TaCu$_2$In (space group Fm$\bar{3}$m, cubic), ε$_{biax}$ = +3% in the (110) plane by WC => electronic density of states near the Fermi level (within about 0.2 eV) 0.516 states/eV per atom, mean Fermi velocity ⟨v$_F$⟩ 3.264 10⁵ m/s
Pt (space group Fm-3m), +3% uniaxial strain along [001] by HSE06 => electronic density of states near the Fermi level (within about 0.2 eV) 1.378 states/eV per atom, mean Fermi velocity ⟨v$_F$⟩ 5.080 10⁵ m/s, elastic strain energy 3.515 meV/atom, stress along the uniaxial loading direction (positive for tension) 2.814 GPa
CsLiMnTe$_2$ (space group I$\bar{4}$m2, tetragonal), ε$_{biax}$ = +1.6% in the (001) plane by PBEsol+U (remark: not the ground state) => largest atomic spin magnetic moment 4.540 μB
YNiGa2Al4 (space group P4/mmm) by PBEsol => electronic density of states near the Fermi level (within about 0.2 eV) 0.190 states/eV per atom, isotropic shear modulus μ (Hill approximation) 61.52 GPa, E$_{VRH}$ 153.0 GPa, c$_{11}$ 183.4 GPa, c$_{12}$ 43.58 GPa, c$_{13}$ 72.20 GPa
In$_4$Al$_2$NSb$_5$ (space group Pm, monoclinic) by r2SCAN => average distance between Sb and its 4 nearest neighbours 2.761 Å
PbSiS2Se2 (space group #5) by PBEsol => bulk modulus K 15 GPa
BaCaLi$_2$P$_2$ (space group P$\bar{3}$m1, trigonal) by PET-MAD-S 1.6 (machine-learned potential) => isotropic shear modulus μ (Hill approximation) 31.61 GPa, E$_{VRH}$ 77.05 GPa, c$_{11}$ 97.16 GPa, c$_{12}$ 17.02 GPa, c$_{13}$ 32.35 GPa, c$_{33}$ 58.67 GPa
Na$_2$AgAuSe$_2$ (space group P$\bar{6}$m2, hexagonal) by TM => electronic density of states near the Fermi level (within about 0.2 eV) 0.038 states/eV per atom
ZrTiV$_4$Mo$_6$ (space group C2/m, monoclinic) by PBEsol (remark: without LO-TO splitting) => top zone-centre optical mode 295 1/cm
Ni5PtCo2 (space group I4/mmm) by HSE06 (remark: doubtful: the cell isn't fully relaxed) => calculated band gap 0.0 eV
Sr$_2$Ru (space group Fm$\bar{3}$m, cubic) by BLYP => calculated band gap 0.0 eV
ZnC$_4$H$_4$Se$_4$ (space group C2, monoclinic) by DD-PBE0 => calculated band gap 3.3 eV
SrOsRuO$_6$ (space group P312, trigonal) by PBEsol => bulk modulus K 100 GPa
Ta$_2$WRu (space group Fm$\bar{3}$m, cubic) by PBEsol (remark: without LO-TO splitting) => top zone-centre optical mode 209 1/cm
BaIBr (space group Pnma) by r2SCAN => ΔE$_f$ -2.5 eV/atom
MgZnGa$_4$O$_8$ (space group R3m, rhombohedral) by PBEsol => orientationally averaged refractive index in the long-wavelength limit 2.036, birefringence (n$_e$ − n$_o$) -0.028; vs experiment: Zn0.5Mg0.5Ga2O4 (alloy, spinel, Fd-3m): refractive index = 2.013 (single crystal, at 300 nm, ellipsometry)
SrLaAu$_2$Ga$_2$ (space group P$\bar{3}$m1, trigonal) by MACE-MPA-0 (machine-learned potential) (remark: without LO-TO splitting) => top zone-centre optical mode 151 1/cm
Ca$_2$TiPbO$_6$ (space group Fm$\bar{3}$m, cubic) by mBEEF => atomic volume 13 A^3/atom
In$_3$Ga$_5$P$_2$As$_6$ (space group R3m, rhombohedral), +1.2% shear, axes [1$\bar{1}$00] and [0001] by r2SCAN => lowest optical phonon frequency at Γ (imaginary shown as negative) 27.01 1/cm
SrPdH$_2$ (space group R$\bar{3}$m, rhombohedral), at the lattice parameters of BaPdH$_2$ by vdW-DF-cx => calculated smallest direct gap 1.325 eV
Li$_4$HF$_3$ (space group Pm$\bar{3}$m, cubic), +0.75% shear, axes [110] and [001] by r2SCAN+D4 => elastic strain energy 0.087 meV/atom, shear stress σ$_s$ 0.476 GPa
VNb2TaC4 (space group Pmmm) by r2SCAN-L => electronic density of states near the Fermi level (within about 0.2 eV) 0.433 states/eV per atom
NiAg$_7$ (space group Fm$\bar{3}$m, cubic) by EAM (force field) => v$_L$ (polycrystal) 3.977 km s⁻¹, S-wave velocity of the polycrystalline material 1.890 km s⁻¹, Debye temperature Θ$_D$ from the average sound velocity 248.8 K
BeZn$_3$S$_4$ (space group P$\bar{4}$3m, cubic) by PBEsol (remark: without LO-TO splitting) => top zone-centre optical mode 510 1/cm
NiTeSe (space group Pmn2$_1$, orthorhombic) by MACE-MPA-0 (machine-learned potential) => isotropic shear modulus μ (Hill approximation) 30.74 GPa, E$_{VRH}$ 81.01 GPa, isotropic Poisson ratio (VRH) 0.318, v$_L$ (polycrystal) 4.007 km s⁻¹, S-wave velocity of the polycrystalline material 2.071 km s⁻¹, Debye temperature Θ$_D$ from the average sound velocity 252.3 K
ordered Hf$_{0.2}$Zr$_{0.8}$Se$_2$ (space group P$\bar{3}$m1, trigonal), under uniaxial strain of +2% in the [11$\bar{2}$0] direction by PBE0-1/3 => calculated band gap 2.1 eV
NaZnBN$_2$ (space group I$\bar{4}$m2, tetragonal) by PBEsol => static k value 11
K$_2$SrSiO$_4$ (space group I$\bar{4}$2m, tetragonal) by DD-RSH-CAM => calculated smallest direct gap 7.256 eV
MgRuAs (space group P-62m) by PBEsol => calculated band gap 0.0 eV
ordered W$_{0.25}$Mo$_{0.75}$Te$_2$ (space group Imm2, orthorhombic), ε$_{biax}$ = +3% in the (010) plane by r2SCAN+rVV10 => first-shell Mo bond distance (max.) 2.747 Å, strain along the (010) plane normal -1.439 %
CaMgIn (space group I4/mmm, tetragonal) by PBEsol => lowest optical phonon frequency at Γ (imaginary shown as negative) 65.07 1/cm
VRuAs (space group F$\bar{4}$3m, cubic) by MS2 => atomic volume 16 A^3/atom